At the DFT (PBE) level, a (11-20)-oriented surface of LiNbO3-type LiOsO$_3$ (R3c, no. 161) (10.1 Å film) (remark: doubtful: it includes the strain energy of another functional's geometry) shows a surface energy of 1.21 J/m². According to PW91, the (11-20) surface of PdNiAgIn2 (P3m1) (4.4 Å film) (remark: doubtful: it includes the strain energy of another functional's geometry) has a surface energy of 0.96 J/m². According to PW91, a (101)-oriented surface of Cu1 O1 (P4$_2$/mmc, no. 131) (10.2 Å film) (remark: doubtful: it includes the strain energy of another functional's geometry) has a surface energy of 0.81 J/m². At the DFT (PBE) level, a (001)-oriented surface of Ge1 W1 (P2$_1$3, no. 198) (12.5 Å film) shows a surface energy of 1.69 J/m². According to DFT (PBE), the (110) surface of GdVO4 (I41/amd) (10.3 Å film) has a surface energy of 0.67 J/m². According to DFT (r2SCAN), the (001) surface of Ti2VC3 (Immm) (13.5 Å film) (remark: doubtful: it includes the strain energy of another functional's geometry) has a surface energy of 3.66 J/m². According to DFT (PBE), a (11-20)-oriented surface of Al1 N2 Nb1 (R-3m, no. 166) (5.7 Å film) (remark: doubtful: it includes the strain energy of another functional's geometry) has a surface energy of 2.72 J/m². At the DFT (PBE) level, a (100)-oriented surface of Ga2 Ta3 (P4/mbm, no. 127) (3.4 Å film) (remark: doubtful: it includes the strain energy of another functional's geometry) shows a surface energy of 2.49 J/m².